Calculated properties

DFT-PBEsol predicts that Cd₂Mg₂Se₃S (No. 44) has an E_form of -0.89 eV atom⁻¹.
MACE-MPA-0+D3(BJ) (machine-learned potential) predicts that Cu2SOH2 (Pmn21) (remark: doubtful: it relaxed to a cell whose proportions differ from the given one's by over 8%) has an E_form of -0.36 eV atom⁻¹.
DFT-PBEsol gives ZrSr₆O₈ (No. 225) an E_form of -2.99 eV atom⁻¹.
DFT-PBEsol predicts that Ba4GeS5 (I4) has an E_form of -1.74 eV atom⁻¹.
SCAN gives BiCuSr (No. 194) an E_form of -0.65 eV atom⁻¹.
optB88-vdW predicts that TaTl₂SI₅ (No. 107) has an E_form of -0.93 eV atom⁻¹.
As measured, Ga2CuO4 (Fd-3m) has a formation enthalpy of -1228 kJ/mol (298 K). SOGGA predicts that spinel Ga₂CuO₄ (No. 227) has an E_form of -1.48 eV atom⁻¹.
PET-OMAD-S (machine-learned potential) gives MgBi2 (I4122) an E_form of -0.04 eV atom⁻¹.
DFT-HSE06 predicts that TlLi₂PO₄ (No. 121) has an E_form of -2.06 eV atom⁻¹.
DFT-PBEsol gives Al₂CO (No. 122) an E_form of -1.25 eV atom⁻¹.
Experimentally, Ta2O5 (β) has a formation enthalpy of -489 kcal/mol (powder, 298.15 K, combustion bomb calorimetry). DFT-r2SCAN gives Ta₂O₅ (No. 55) an E_form of -2.97 eV atom⁻¹.
DFT-HSE06 gives Nb₄Hf₂CN₅ (No. 156) (remark: doubtful: it includes the strain energy of another functional's geometry) an E_form of -1.21 eV atom⁻¹.